DFT results

r2SCAN gives Nb₄Pd₅ (I4/mmm, No. 139) a phonon-limited resistivity at 300 K along the most conductive direction (r2SCAN, with any spin-orbit correction) of 71.34 micro-ohm cm.
r2SCAN gives Li₄CuGa₃ (R3m, No. 160) (spin-orbit: if heavy) a phonon-limited resistivity at 300 K along the most conductive direction (r2SCAN, with any spin-orbit correction) of 9.13 micro-ohm cm, a resistivity along the most resistive direction divided by that along the least resistive (r²SCAN, any spin-orbit correction included) of 1.06, a r2SCAN Ziman electron-phonon resistivity at 77 K, SOC-corrected where applicable of 1.32 micro-ohm cm, a r2SCAN phonon-limited temperature coefficient of resistivity α at 300 K with any correction for spin-orbit coupling of 0.380 % per K, a Drude relaxation time at 300 K (r2SCAN, with any spin-orbit correction) of 12.3 fs and a plasma frequency (r2SCAN, with any SOC correction) of 6.53 eV.
r2SCAN predicts that Zr₄CN (I4₁md, No. 109) has a phonon-limited resistivity at 300 K along the most conductive direction (r2SCAN, with any spin-orbit correction) of 37.84 micro-ohm cm.
r2SCAN predicts that NiPdGe (P4/nmm, No. 129) has a phonon-limited resistivity at 300 K along the most conductive direction (r2SCAN, with any spin-orbit correction) of 11.38 micro-ohm cm.
r2SCAN predicts that Ca2RuGe2 (C2/m) has a phonon-limited resistivity at 300 K along the most conductive direction (r2SCAN, with any spin-orbit correction) of 40.65 micro-ohm cm.
r2SCAN gives Pd₇B₃ (P6₃mc, No. 186) a phonon-limited resistivity at 300 K along the most conductive direction (r2SCAN, with any spin-orbit correction) of 21.41 micro-ohm cm.
r2SCAN predicts that YB₂C₂ (P4/mbm, No. 127) has a phonon-limited resistivity at 300 K along the most conductive direction (r2SCAN, with any spin-orbit correction) of 16.70 micro-ohm cm.
r2SCAN gives Ti4MoC5 (R-3m) a phonon-limited resistivity at 300 K along the most conductive direction (r2SCAN, with any spin-orbit correction) of 36.48 micro-ohm cm.